First-principles data

Crystal; System; Functional; Remark; CBM depth below vacuum [eV]
InS; two-dimensional structure, -0.75% in-plane uniaxial strain perpendicular to the shortest lattice vector; DFT (r2SCAN); -; 4.50
MoS₃SeW; two-dimensional structure, -1.6% in-plane uniaxial strain perpendicular to the shortest lattice vector; DFT-LDA; doubtful; 4.40
As2STe2; sheet; DFT (PBE); doubtful; 5.18
GaCl3; sheet; DFT (r2SCAN); -; 3.80